Simulation summary

Formula & Symmetry & Case & Theory & Remark & Result \\
\hline
O$_8$Pb$_2$SiSn & No. 3 & - & SevenNet-l3i5 (machine-learned potential) & - & elastic Debye temperature 380.4 K \\
AgInTe2 & R-3m & Mg substituting for In, 1 in 7 & DFT-PBEsol & - & substitution energy -0.63 eV \\
ordered Si$_{1.5}$Ge$_{0.5}$C & No. 20 & - & DFT-PBE & - & formation energy 0.19 eV per atom \\
Ga3Al2PAs4 & Cm & - & DFT-r2SCAN & doubtful: it includes the strain energy of another functional's geometry & formation energy -0.53 eV per atom \\